Computed values

When the (11-20) surface of CsCdTlCl6 (P312) (10.2 Å film) is calculated with HSE06, the E_surf is 0.12 J/m².
We ran PBEsol on the (110) surface of VNi2Ga (P4/mmm) (7.4 Å film) and found that its E_surf is 2.02 J/m².